DFT results

quartz (SiO₂) (P3₂21), pair made of N incorporated on the O sublattice and P incorporated on the Si sublattice by DFT (r2SCAN) => (1+/0) level relative to the valence band maximum 0.86 eV